DFT (r2SCAN) gives a (101) thin film of TaAu (about 12 Å thick ({111} on the underlying cubic axes), with V for the outermost Ta) a calculated band gap E_g of 0.00 eV.
HSE12s predicts that the Mg2Sc2Ir4B (101) surface (I4/mmm) (14.0 Å film) has a calculated band gap E_g of 0.00 eV.
PBEsol+SOC predicts that bcc Fe has a calculated band gap E_g of 0.00 eV. In the lab, Fe (Im-3m) shows a band gap of 0 eV (a metal, no gap).
hybrid DFT (HSE06) predicts that the FeIr3Ga2 (101) surface (P4/mmm) (5.7 Å film) has a calculated band gap E_g of 0.00 eV.
hybrid DFT (HSE06) predicts that the (100) surface of CsGaP (Immm) (3.8 Å film) has a calculated band gap E_g of 2.13 eV.
TASK gives chalcopyrite CuGaS2 a calculated band gap E_g of 1.85 eV. Experiment gives it a band gap of 2.33 eV.
DFT-PBEsol gives K2MgZrSe2S2 (P2/m) a calculated band gap E_g of 0.92 eV.
hybrid DFT (HSE06) predicts that Pd3PtO2Cl4 (C2/m) has a calculated band gap E_g of 2.27 eV.